Within DD-r2SCANH with spin-orbit coupling, MgCd2Te3 (Cc) is found to have a lowest direct band-to-band transition energy minus band gap in DD-r2SCANH of 0.00 eV.
The He interstitial in B1 SrO was studied in r2SCAN meta-GGA (remark: in a cell of 16 atoms), where its He binding energy (one added atom) equals -1.20 eV and its ΔV_rel(He_i) equals 5.0 Å^3.
Within r2SCAN meta-GGA, Na2BrCl (R-3m) is found to have a total magnetic moment per atom of 0.00 Bohr magnetons per atom.
CuHg2GaTe4 (I-42m) was studied in the study of doping limits (r2SCAN, against HSE06's band edges), where its n-type doping limit below the conduction band minimum equals -0.05 eV, its p-type dopability limit above the valence band edge equals 0.05 eV and its doping limit (lesser of n-type and p-type) equals -0.05 eV.